DFT results

Ba2Pd5As4 (space group Fmmm) by DFT-r2SCAN → C$_{abs}$/V of a small sphere in water (400–700 nm) 21 μm²/μm³, C$_{abs}$/V of a small sphere in water (700–1350 nm) 8.9 μm²/μm³
SrSn$_2$Cl$_6$·5H$_2$O (space group C2/c, monoclinic) by r2SCAN+rVV10 → mean net atomic charge of Sr from Bader analysis 1.70 e, mean net atomic charge of Sn from Bader analysis 1.34 e, mean net atomic charge of O from Bader analysis -1.25 e, mean net atomic charge of H from Bader analysis 0.61 e, mean net atomic charge of Cl from Bader analysis -0.71 e
Rb$_3$Tl$_2$Cl$_3$F$_2$ (space group I4/mmm, tetragonal) by r2SCAN+rVV10 → mean net atomic charge of Rb from Bader analysis 0.85 e, mean net atomic charge of Tl from Bader analysis 0.80 e, mean net atomic charge of Cl from Bader analysis -0.85 e, mean net atomic charge of F from Bader analysis -0.81 e
TiVW (space group P3m1, trigonal) by DFT-r2SCAN → magnetic moment per atom 0.0 μB per atom
PdAu$_2$ (space group R-3m, rhombohedral) by DFT-r2SCAN → ρλ product along the least favorable axis 12.5 ×10⁻¹⁶ Ω m²
Sr2ZnNbO6 (space group C2/m) by DFT-r2SCAN → Sr 4d projected DOS at the Fermi level (states/eV per Sr atom) 0.016, Zn 3d projected DOS at the Fermi level (states/eV per Zn atom) 0.25, Nb 4d projected DOS at the Fermi level (states/eV per Nb atom) 0.030, O 2p projected DOS at the Fermi level (states/eV per O atom) 0.44
La3Cu2Au (space group P-3m1) by DFT-r2SCAN → nearest-neighbour La–Cu distance 3.07 Å, nearest-neighbour La–Au distance 3.21 Å
Ni$_2$CuBi$_4$ (space group Cmcm, orthorhombic) by r2SCAN+rVV10 → optical dielectric constant (real part, 633 nm) 0.97, optical dielectric constant (imaginary part, 633 nm) 21